crystal & space group & functional & ΔH$_{f}$ [eV/atom] \\
\hline
SnGeSi$_{6}$O$_{16}$ & C2, no. 5 & MACE-MPA-0 (machine-learned potential) & -2.64 \\
BiCs$_{2}$SbO$_{4}$ & C2, no. 5 & DFT (PBE) & -1.41 \\